* Sr interstitial in a-SiO<sub>2</sub>, charge state +1, averaged over the lowest-energy site in each cell: DFT-r2SCAN (remark: a learned potential made the glass; charge or spin leaves the guest in some cells) Sr Bader charge 1.60 e, net spin moment 1 Bohr magnetons